| compound | symmetry | method | lattice constant a [Å] | lattice constant b [Å] | lattice constant c [Å] | density [g/cm³] | mean distance to the nearest neighbour [Å] | β of the conventional cell [°] |
|---|---|---|---|---|---|---|---|---|
| Ge3SnTe4 | Cm | GGA-PBEsol | 7.442 | 4.220 | 14.12 | 6.456 | 2.862 | 100.8 |